Relaxed structures from a DFT study of these cases:
- a Ga dangling bond (backed by three N) with added O near the interface of SiO2 on the polar faces of GaN
- a Ga dangling bond (backed by three N) near the interface of SiO2 on the polar faces of GaN

They can include metastable forms and reference structures, such as a clean host or a free molecule. Learned potentials proposed many of the starting structures, and made any amorphous part.

A periodic cell (Ga79H5N75O74Si33, net moment 1 μB), relaxed in HSE06:
266
Lattice="11.4786 0 0 -0.4415 11.4701 0 0.483 -0.349 25.1699" pbc="T T T"
N 8.454 7.239 0.511
N 2.298 8.88 0.454
N 4.589 11.143 0.62
N 9.373 4.218 0.712
N 3.217 5.765 0.731
N 0.113 6.512 0.733
N 5.405 8.04 0.705
N 6.239 4.913 0.756
N 10.706 9.597 0.836
N 7.715 10.378 0.85
N 1.886 0.492 0.861
N 10.306 1.222 0.917
N 7.187 1.957 0.909
N 1.004 3.503 0.862
N 4.104 2.755 0.976
Ga 4.069 9.379 1.233
Ga 8.004 5.468 1.268
Ga 1.875 7.093 1.277
Ga 10.248 7.769 1.26
Ga 7.192 8.575 1.333
Ga 1.024 10.122 1.328
Ga 6.755 0.143 1.392
Ga 3.716 0.916 1.361
Ga 8.967 2.466 1.441
Ga 2.758 4.028 1.448
Ga 11.115 4.772 1.373
Ga 4.991 6.233 1.386
Ga 0.557 1.737 1.502
Ga 5.872 3.22 1.536
Ga 9.447 10.92 1.496
N 10.242 7.811 3.249
N 4.085 9.35 3.234
N 3.675 0.928 3.34
N 11.137 4.759 3.329
N 8.046 5.535 3.26
N 4.977 6.292 3.327
N 1.891 7.081 3.258
N 7.179 8.569 3.286
N 1.017 10.103 3.288
N 6.744 0.154 3.351
N 0.576 1.714 3.421
N 8.94 2.475 3.391
N 5.86 3.231 3.449
N 2.761 4.016 3.38
N 9.406 10.879 3.419
Ga 0.112 6.56 3.907
Ga 8.497 7.297 3.941
Ga 5.407 8.082 3.938
Ga 2.342 8.847 3.939
Ga 10.733 9.577 3.945
Ga 1.907 0.414 3.961
Ga 10.278 1.207 4.015
Ga 7.18 1.935 4.011
Ga 4.077 2.718 4.011
Ga 0.994 3.51 3.998
Ga 9.361 4.279 3.962
Ga 6.307 5.036 3.994
Ga 3.207 5.808 3.961
Ga 7.625 10.348 3.974
Ga 4.537 11.114 3.966
N 1.895 0.42 5.91
N 7.16 1.95 5.945
N 0.995 3.499 5.927
N 9.353 4.285 5.91
N 6.293 5.045 5.945
N 3.218 5.805 5.91
N 0.118 6.56 5.879
N 8.496 7.315 5.902
N 5.418 8.08 5.916
N 2.345 8.856 5.902
N 10.74 9.596 5.897
N 7.621 10.354 5.928
N 4.537 11.123 5.931
N 10.275 1.203 5.957
N 4.072 2.736 5.962
Ga 0.586 1.705 6.546
Ga 8.927 2.489 6.525
Ga 11.135 4.764 6.513
Ga 1.891 7.071 6.522
Ga 10.261 7.829 6.531
Ga 9.4 10.861 6.528
Ga 6.747 0.164 6.57
Ga 3.647 0.934 6.555
Ga 5.854 3.255 6.565
Ga 2.745 4.036 6.564
Ga 8.045 5.554 6.601
Ga 4.967 6.305 6.599
Ga 7.183 8.579 6.584
Ga 4.106 9.345 6.579
Ga 1.014 10.121 6.555
N 8.905 2.487 8.447
N 11.127 4.736 8.446
N 6.755 0.174 8.527
N 3.647 0.95 8.507
N 0.598 1.693 8.494
N 5.848 3.273 8.514
N 2.718 4.061 8.508
N 1.897 7.078 8.464
N 10.258 7.846 8.48
N 1.025 10.139 8.522
N 9.413 10.858 8.47
N 8.029 5.564 8.568
N 4.959 6.302 8.579
N 7.195 8.583 8.556
N 4.12 9.349 8.559
Ga 10.257 1.216 8.991
Ga 0.111 6.534 8.993
Ga 7.161 1.982 9.137
Ga 4.052 2.777 9.067
Ga 9.361 4.248 9.11
Ga 2.321 8.841 9.127
Ga 4.54 11.171 9.128
Ga 1.909 0.441 9.205
Ga 0.97 3.483 9.151
Ga 3.178 5.816 9.229
Ga 8.533 7.329 9.234
Ga 5.455 8.059 9.222
Ga 10.746 9.612 9.152
Ga 7.664 10.377 9.164
Ga 6.269 5.027 9.259
N 10.221 1.242 10.867
N 0.109 6.483 10.861
N 3.998 2.83 10.95
N 9.336 4.219 11.027
N 7.118 1.987 11.091
N 0.913 3.424 11.128
N 2.351 8.85 11.092
N 10.807 9.623 11.135
N 7.731 10.406 11.113
N 4.524 11.185 11.109
N 3.133 5.85 11.215
N 8.581 7.338 11.235
N 5.475 8.084 11.243
N 1.947 0.464 11.255
N 6.231 5.016 11.277
Ga 4.119 9.377 11.476
Ga 11.092 4.769 11.601
Ga 9.527 10.972 11.629
Ga 6.788 0.191 11.709
Ga 3.754 1.107 11.729
Ga 0.436 1.605 11.652
Ga 8.915 2.452 11.672
Ga 5.728 3.169 11.731
Ga 1.731 7.104 11.695
Ga 10.447 7.793 11.69
Ga 2.672 4.011 11.801
Ga 8.071 5.499 11.778
Ga 7.281 8.654 11.892
Ga 1.079 10.125 11.892
Ga 4.902 6.305 11.98
O 10.982 0.334 13.136
O 0.43 7.676 13.079
O 4.867 2.055 13.194
H 2.646 3.858 13.321
O 11.073 5.362 13.32
O 9.013 2.014 13.432
O 6.649 -0.131 13.451
O 8.411 5.242 13.515
O 1.495 9.864 13.637
O 7.364 8.955 13.681
O 4.816 6.292 13.803
Si 9.869 0.915 14.235
Si 9.802 5.354 14.305
Si 7.081 10.38 14.397
O 3.078 7.972 14.708
O 8.525 11.113 14.695
Si 4.944 2.4 14.806
O 6.1 3.557 14.882
Si 2.383 9.428 14.899
O 3.598 10.506 14.959
Si 3.897 6.616 15.089
O 9.753 6.706 15.227
O 3.492 2.906 15.303
O 9.953 4.114 15.306
O 2.768 5.448 15.284
O 10.64 1.575 15.489
O 5.352 1.153 15.732
O 6.146 10.265 15.729
O 0.943 3.459 15.773
Si 2.463 3.992 15.925
O 7.437 5.761 15.982
Si 4.739 11.03 15.983
Si 10.88 3.07 16.078
Si 6.816 4.253 16.168
O 1.565 9.439 16.276
Si 8.626 6.837 16.371
O 4.733 6.781 16.509
O 8.293 8.421 16.6
O 7.863 3.204 16.8
O 10.55 9.818 16.861
O 5.618 4.445 17.246
O 2.678 4.102 17.495
Si 0.541 9.519 17.497
Si 9.067 9.561 17.469
O 4.215 10.743 17.483
O 10.349 3.106 17.625
O 8.158 10.888 17.686
Si 5.28 5.927 17.812
O 9.159 6.359 17.826
Si 8.789 3.097 18.132
O 0.562 8.114 18.323
O 0.987 10.735 18.49
O 6.633 6.402 18.622
O 8.485 1.73 18.914
Si 2.793 4.831 18.907
O 4.098 5.799 18.903
Si 8.013 0.196 19.003
Si 8.156 5.919 19.024
O 9.399 9.096 18.99
Si 4.434 11.204 19.02
O 6.43 0.099 19.142
O 8.357 4.309 19.131
O 1.492 5.742 19.201
O 4.044 1.101 19.29
Si 1.008 7.228 19.607
O 2.951 3.604 19.923
Si 1.219 -0.19 20.01
O 4.001 9.976 20.005
O 1.682 1.344 20.24
Si 3.157 2.05 20.267
O 2.269 7.966 20.29
Si 9.469 10.028 20.321
O 8.161 10.961 20.341
O 8.608 6.6 20.413
O 10.706 11.062 20.379
O 11.242 7.034 20.646
Si 2.852 9.319 20.952
O 1.654 10.399 21.035
Si 9.781 7.308 21.275
O 9.562 8.903 21.458
O 3.953 2.17 21.664
O 5.352 0.048 22.354
O 3.237 8.926 22.485
Si 4.83 1.484 22.811
O 9.629 6.733 22.807
O 5.734 8.976 23.432
O 4.921 4.503 23.515
O 1.117 7.67 23.541
O 6.032 2.263 23.575
O 9.789 2.257 23.63
O 11.058 4.618 23.561
O 2.331 5.067 23.577
O 8.357 4.426 23.652
O 6.971 6.588 23.672
O 7.788 -0.228 23.826
O 1.123 1.204 23.753
O 4.275 6.935 23.825
Si 2.289 8.717 23.801
O 8.336 8.659 23.816
Ga 5.604 10.715 23.796
O 9.91 10.677 23.843
Ga 0.767 5.917 23.942
Si 8.526 7.074 23.936
O 1.657 10.221 23.886
O 3.701 1.053 23.962
Ga 6.598 4.022 23.972
Ga 10.855 0.916 24.111
Si 9.79 3.793 24.058
Si 3.779 5.407 24.105
Si 5.735 7.578 24.107
Si 2.316 0.298 24.273
Si 8.446 10.187 24.251
H 1.499 3.103 25.01
H 11.135 9.37 24.991
H 7.639 1.575 25.055
H 4.666 2.424 25.131

A periodic cell (Ga79H5N75O74Si33, charge -1), relaxed in HSE06:
266
Lattice="11.4786 0 0 -0.4415 11.4701 0 0.483 -0.349 25.1699" pbc="T T T"
N 2.256 8.876 0.432
N 8.423 7.239 0.488
N 4.547 11.133 0.603
N 9.329 4.213 0.696
N 6.204 4.907 0.742
N 3.181 5.759 0.708
N 0.073 6.504 0.712
N 5.374 8.029 0.68
N 0.962 3.496 0.848
N 10.66 9.59 0.818
N 7.669 10.368 0.818
N 1.833 0.479 0.85
N 10.258 1.22 0.905
N 7.14 1.95 0.899
N 4.06 2.753 0.973
Ga 10.207 7.761 1.25
Ga 4.03 9.366 1.217
Ga 3.669 0.91 1.346
Ga 7.964 5.469 1.262
Ga 1.835 7.083 1.263
Ga 7.154 8.567 1.318
Ga 0.976 10.11 1.321
Ga 6.711 0.134 1.383
Ga 8.917 2.462 1.435
Ga 2.713 4.025 1.442
Ga 11.071 4.764 1.362
Ga 4.951 6.226 1.375
Ga 0.511 1.731 1.498
Ga 5.828 3.216 1.537
Ga 9.397 10.914 1.48
N 7.988 5.523 3.249
N 1.838 7.06 3.238
N 10.183 7.794 3.229
N 4.032 9.334 3.211
N 6.687 0.143 3.335
N 3.619 0.917 3.319
N 11.08 4.742 3.312
N 4.923 6.276 3.311
N 7.124 8.556 3.264
N 0.96 10.088 3.272
N 0.519 1.702 3.409
N 8.879 2.465 3.379
N 5.803 3.221 3.445
N 2.705 4.002 3.369
N 9.344 10.868 3.398
Ga 0.054 6.543 3.895
Ga 8.436 7.285 3.937
Ga 5.352 8.065 3.931
Ga 2.287 8.827 3.922
Ga 10.67 9.562 3.928
Ga 1.852 0.402 3.951
Ga 10.218 1.196 4.006
Ga 7.12 1.923 4.013
Ga 4.019 2.702 4.015
Ga 0.938 3.497 3.998
Ga 9.303 4.267 3.96
Ga 6.248 5.025 4.004
Ga 3.156 5.791 3.961
Ga 7.562 10.332 3.968
Ga 4.477 11.102 3.955
N 1.829 0.403 5.89
N 10.204 1.189 5.938
N 7.088 1.934 5.941
N 0.932 3.479 5.922
N 9.283 4.269 5.901
N 3.159 5.776 5.902
N 0.045 6.533 5.854
N 8.417 7.297 5.89
N 5.352 8.053 5.896
N 2.279 8.825 5.87
N 10.659 9.574 5.866
N 7.538 10.331 5.913
N 4.464 11.109 5.907
N 4.004 2.711 5.962
N 6.22 5.028 5.952
Ga 0.517 1.681 6.544
Ga 8.855 2.473 6.527
Ga 11.066 4.739 6.516
Ga 1.82 7.036 6.505
Ga 10.186 7.804 6.516
Ga 0.941 10.095 6.516
Ga 9.319 10.844 6.507
Ga 6.668 0.146 6.574
Ga 3.577 0.908 6.571
Ga 5.781 3.238 6.584
Ga 2.68 4.013 6.582
Ga 7.975 5.537 6.612
Ga 4.897 6.293 6.63
Ga 7.102 8.557 6.6
Ga 4.043 9.325 6.557
N 8.822 2.472 8.441
N 11.051 4.696 8.44
N 1.813 7.022 8.425
N 10.167 7.81 8.449
N 9.31 10.844 8.431
N 6.661 0.155 8.521
N 3.562 0.911 8.522
N 0.518 1.657 8.483
N 5.763 3.255 8.53
N 2.648 4.026 8.524
N 4.049 9.327 8.5
N 0.934 10.096 8.45
N 7.95 5.543 8.57
N 4.876 6.295 8.612
N 7.091 8.557 8.569
Ga 10.171 1.192 8.981
Ga 0.026 6.505 8.99
Ga 7.081 1.958 9.149
Ga 3.974 2.74 9.101
Ga 9.284 4.231 9.124
Ga 2.252 8.803 9.053
Ga 10.651 9.589 9.094
Ga 1.803 0.364 9.197
Ga 0.894 3.442 9.165
Ga 8.446 7.314 9.25
Ga 7.57 10.356 9.158
Ga 4.455 11.11 9.151
Ga 6.193 5.015 9.288
Ga 3.09 5.793 9.26
Ga 5.332 8.075 9.299
N -0.006 6.44 10.848
N 10.131 1.225 10.853
N 2.277 8.762 10.922
N 3.918 2.766 11.001
N 9.26 4.204 11.04
N 10.661 9.633 11.018
N 7.051 1.964 11.092
N 0.842 3.362 11.134
N 7.619 10.394 11.1
N 4.437 11.136 11.124
N 1.823 0.323 11.231
N 8.486 7.331 11.24
N 6.166 4.999 11.301
N 3.035 5.808 11.256
N 5.324 8.124 11.322
Ga 3.596 0.996 11.596
Ga 11.03 4.733 11.607
Ga 9.429 10.948 11.563
Ga 6.68 0.172 11.716
Ga 0.366 1.521 11.651
Ga 8.845 2.434 11.667
Ga 1.595 7.104 11.678
Ga 10.383 7.815 11.689
Ga 3.861 9.393 11.748
Ga 5.666 3.142 11.778
Ga 2.586 3.967 11.843
Ga 8.016 5.496 11.818
Ga 7.172 8.646 11.901
Ga 0.982 9.841 11.914
Ga 4.824 6.306 11.986
O 0.42 8.163 12.824
O 11.012 0.34 13.104
O 5.02 2.175 13.281
O 11.14 5.323 13.323
O 2.523 9.83 13.277
O 9.066 2.067 13.438
H 2.562 3.777 13.365
O 6.672 -0.114 13.477
O 8.476 5.3 13.546
O 7.404 8.985 13.683
O 4.869 6.308 13.819
Si 9.929 0.955 14.211
Si 9.884 5.375 14.312
Si 7.15 10.415 14.392
O 8.594 11.152 14.678
Si 5.116 2.482 14.87
Si 2.711 9.502 14.886
O 6.242 3.661 14.992
O 3.343 8.038 15.022
Si 4.065 6.601 15.177
O 9.866 6.731 15.245
O 3.737 10.671 15.248
O 2.881 5.484 15.346
O 3.647 2.942 15.38
O 10.048 4.156 15.352
O 10.737 1.613 15.451
O 5.586 1.272 15.835
O 1.07 3.477 15.783
O 6.31 10.326 15.786
O 1.473 9.583 15.937
Si 2.587 4.013 15.956
Si 11.002 3.095 16.066
O 7.602 5.754 16.102
Si 4.971 11.162 16.134
Si 6.991 4.246 16.292
Si 8.775 6.861 16.418
O 4.956 6.677 16.563
O 8.394 8.439 16.637
O 8.041 3.169 16.876
O 10.597 9.906 16.891
Si 0.652 9.595 17.332
O 5.84 4.392 17.433
O 2.805 4.121 17.532
Si 9.135 9.59 17.516
O 10.537 3.11 17.638
O 4.538 10.851 17.652
O 8.216 10.905 17.795
Si 5.466 5.893 17.909
O 9.338 6.421 17.878
Si 8.996 3.108 18.186
O 0.739 8.192 18.185
O 1.189 10.779 18.336
O 6.803 6.415 18.713
Si 2.915 4.887 18.921
O 8.736 1.759 19.017
O 4.245 5.819 18.963
O 9.478 9.079 19.021
Si 8.185 0.255 19.135
O 1.626 5.834 19.145
Si 8.34 5.949 19.067
Si 5.087 -0.166 19.187
O 8.576 4.343 19.164
O 6.615 0.267 19.4
O 4.196 1.172 19.398
Si 1.134 7.325 19.515
Si 1.375 -0.142 19.853
O 3.035 3.683 19.971
O 1.754 1.414 20.088
O 4.196 10.025 20.101
O 2.382 8.074 20.211
O 10.873 11.057 20.218
Si 3.216 2.119 20.28
Si 9.639 10.032 20.325
O 8.352 10.983 20.444
O 8.766 6.632 20.461
O 11.38 7.11 20.577
Si 2.964 9.389 20.945
O 1.806 10.513 20.937
Si 9.946 7.35 21.295
O 9.781 8.947 21.493
O 3.885 2.207 21.743
O 5.317 0.069 22.363
O 3.228 8.955 22.493
Si 4.79 1.494 22.847
O 9.723 6.771 22.83
O 5.729 8.974 23.41
O 4.904 4.507 23.493
O 1.103 7.657 23.503
O 5.999 2.263 23.607
O 9.744 2.255 23.61
O 8.335 4.437 23.622
O 11.045 4.59 23.55
O 2.309 5.072 23.55
O 6.98 6.6 23.635
O 1.087 1.209 23.739
O 7.754 -0.226 23.8
O 4.268 6.929 23.795
Si 2.253 8.723 23.785
O 8.338 8.666 23.759
Ga 5.572 10.709 23.792
O 9.878 10.69 23.83
Ga 0.739 5.909 23.93
Si 8.54 7.084 23.905
O 1.597 10.219 23.855
O 3.667 1.03 23.987
Si 9.758 3.79 24.045
Ga 6.577 4.029 23.97
Ga 10.818 0.926 24.107
Si 3.756 5.407 24.084
Si 5.728 7.571 24.081
Si 8.414 10.189 24.223
Si 2.267 0.29 24.267
H 7.583 1.573 25.046
H 1.457 3.091 24.997
H 11.091 9.364 24.974
H 4.632 2.433 25.131
